Simulation summary

At the MS-B86bl level, a (0001)-oriented surface of GaMg3 (R-3m) (9.9 Å thick film) (remark: doubtful: it includes the strain energy of another functional's geometry) shows a surface energy of 0.58 J/m².
According to PET-OMAD-S (machine-learned potential), NbGeTe4 (Cmc21) (remark: doubtful: it includes the strain energy of another functional's geometry) has a formation energy of -0.25 eV per atom.